Computed values

r2SCAN+U predicts that a neutral O-site vacancy (V_{O}) in AsBiNiO5 (P-1) has a change of the net moment by a vacancy of 0.00 μB. r2SCAN meta-GGA predicts that a (102)-oriented surface of Al2Ca3HeO6 (I4/mmm) has a surface energy of 1.15 J/m². HSE06 hybrid DFT gives CaSbS2Br (Pnma) a theoretical least direct gap of 2.41 eV. r2SCAN meta-GGA gives CoMnP (Pnma) a formation energy of -0.64 eV per atom. a search for surface states (r2SCAN+rVV10) predicts that chalcopyrite P2SiZn (remark: may differ on a face or cut of like energy) has a theoretical reach of empty surface states into the gap of 0.52 eV, a theoretical reach of filled surface states into the gap of 0.00 eV and a theoretical part of the gap that surface states fill of 0.52 eV. optB86b-vdW predicts that 2H-TaSe2 (P63/mmc) has a formation energy of -0.81 eV per atom. r2SCAN+rVV10 predicts that the (110) surface of Tl2ZnSiTe4 (I-42m) has an ionization potential of 4.56 eV. r2SCAN meta-GGA predicts that a (110)-oriented surface of BiTeTh (P4/nmm) has a work function of 3.49 eV. RPBE gives a (001)-oriented surface of Fe3Ga3Mn2 (Pmmm) an adsorption energy of H by RPBE of 0.074 eV. r2SCAN meta-GGA gives Ba6Ni5O15 (R32) a density of 6.22 g/cm³, an energy above competing phases of 11 meV/atom and a cohesive energy of 5.03 eV/atom. the study of doping limits (r2SCAN, against HSE06's band edges) gives As2O7Zn2 (C2/c) a n-type doping limit below the conduction-band bottom of 0.52 eV and a p-type doping limit above the valence-band top of 1.53 eV. r2SCAN meta-GGA gives LuSi2 (I4/mmm) a density of 7.13 g/cm³, an energy above competing phases of 346 meV/atom, a cohesive energy of 4.78 eV/atom and a states at Fermi level of 0.58 per eV per atom. Experiment gives LuSi2 (phase not stated) a density of 7.81 g/cm³ (X-ray density). r2SCAN+rVV10 predicts that La2MgCu2 (P4/mbm) has a shear modulus of 17 GPa and a Young's modulus of 46 GPa. r2SCAN+U predicts that CoCu15Mg8O32 (C2/m) has a density of 4.59 g/cm³ and an energy above competing phases of 109 meV/atom. r2SCANh predicts that Al2Fe3Si4 (Cmcm) has a density of 5.13 g/cm³ and an energy above competing phases of 53 meV/atom. r2SCAN meta-GGA predicts that B3Ni5 (I4/mcm) has a formation energy of -0.25 eV per atom. r2SCAN meta-GGA gives zinc-blende NY a formation energy of -1.67 eV per atom. Measurements on NY (fcc, Fm-3m) find a formation enthalpy of -71.5 kcal/mol (298 K). HSEsol gives Cs10BiAsS8Cl4 (Imm2) a formation energy of -1.29 eV per atom. r2SCAN meta-GGA gives CoSc8Zn2 (C2/m) (remark: the magnetic order is undecided) a largest atomic moment of 1.33 μB, a magnetisation of 0.00 T, a size of the spin polarisation at Fermi level of 0.00 % and a lead of parallel spins over the best other order of -2 meV per magnetic atom. r2SCAN meta-GGA gives Ta5C4 (I4/m) a volume of 12.1 Å³ per atom. r2SCAN+rVV10 gives Hf3O8Si (I-42m) a formation energy of -3.64 eV per atom. HSE06 hybrid DFT gives Bi25GaO39 (P1) a theoretical band gap with spin-orbit coupling of 3.26 eV, a density of 9.00 g/cm³ and an energy above competing phases of 12 meV/atom. r2SCAN meta-GGA predicts that the (105) surface of Ta2NbC3 (Immm) has a surface energy of 2.08 J/m². r2SCAN meta-GGA gives CuLa27Pt17 (P1) a bulk modulus of 62 GPa. an estimate of Ce³⁺'s light (r2SCAN+U ΔSCF and a learned potential's force constants, scaled to measurement) gives Li2S4SnSr (I-42m) an estimated energy of Ce³⁺'s 5d-4f emission of 3.21 eV. r2SCAN meta-GGA gives Sc2Zn3Ge (Pmc21) a theoretical band gap of 0.00 eV. r2SCAN+rVV10 predicts that CsCu2Te8Ti2 (Cm) has a formation energy of -0.60 eV per atom. r2SCAN meta-GGA gives Nd2Si2O7 (P21/c) an electronic permittivity of 3.46, a lowest optical vibration at Γ of 60 cm⁻¹ and a highest vibration at Γ, with the longitudinal shift of 1050 cm⁻¹. r2SCAN meta-GGA gives C3Hf2Mo2 (R-3m) a formation energy of -0.61 eV per atom. r2SCAN meta-GGA predicts that K2Na5 (C2/c) has a density of 0.96 g/cm³, an energy above competing phases of 29 meV/atom, a cohesive energy of 0.99 eV/atom and a states at Fermi level of 0.53 per eV per atom. HSE06 hybrid DFT predicts that Sc2SnTe4 (C2/m) has a theoretical least direct gap of 1.06 eV and a theoretical band gap with spin-orbit coupling of 0.33 eV. HSE06 hybrid DFT predicts that CaMo2O4 (I-4m2) has a theoretical band gap of 1.78 eV.